DFT results

amorphous InGaZnO4 (cooled at 3 K/ps), O atom (neighbours Zn at 1.87 Å (which has 4 O), Ga at 1.93 Å (5 O), In at 2.09 Å (5 O)), defect-free, quenched sample 5, 1 eV broadening, energy scale calibrated to ZnO's measured peak
functional: r2SCAN with half a core hole
remark: such values missed their lab check; a learned potential made the glass
O K-edge absorption onset at a cross section of 0.25 Mb: 531.24 eV
O K-edge XAS centroid (528–548 eV): 539.08 eV
X-ray absorption peak energy Ep (O K edge, 1st of 3 peaks): 534.9 eV
O K-edge absorption peak energy (2nd of 3 peaks): 539.8 eV
O K-edge absorption peak energy (3rd of 3 peaks): 543.8 eV